| Crystal | System | Theory | Remark | Result |
|---|---|---|---|---|
| reaction Ru(tmm)(CO)3* → Ru(tmm)(CO)2* + CO* on Ru(10-15) precovered with 11.8 H per nm² | 1.69 nm² cell, tmm: trimethylenemethane | optB88-vdW//rev-vdW-DF2 | the same calculation in rev-vdW-DF2 missed its lab check on clean surfaces' barriers; the top lies below the separated reactants or products | E_TS relative to the gas-phase reactant -3.10 eV |
| the reaction Mo((CH3)3CN)2(N(CH3)2)2* → Mo((CH3)3CN)2(N(CH3)2)* + N(CH3)2* on Mo(321) precovered with 1.8 (CH3)3CN per nm² | 1.67 nm² cell | optB88-vdW//rev-vdW-DF2 | the same calculation in rev-vdW-DF2 missed its lab check on clean surfaces' barriers | E_TS relative to the gas-phase reactant -3.39 eV; change in apparent activation energy relative to the clean surface, both measured from the gas phase 0.99 eV |
| the reaction Rh(acac)(cod)* → Rh(CH3C(O)CHC(CH2)O)(cod)* + H* on Rh(211) precovered with 11.2 B per nm² | 1.78 nm² cell, acac: acetylacetonate, cod: 1,5-cyclooctadiene | RPBE//rev-vdW-DF2 | the surface itself rearranges | E_TS relative to the gas-phase reactant 0.75 eV |
| reaction Ir(Me-amd)(CO)2* → Ir(CO)2* + Me-amd* on Ir(111) precovered with 7.4 O per nm² | 1.61 nm² cell, Me-amd: N,N'-dimethylacetamidinate | RPBE//rev-vdW-DF2 | DFT didn't follow the whole path | E_TS relative to the gas-phase reactant 1.30 eV |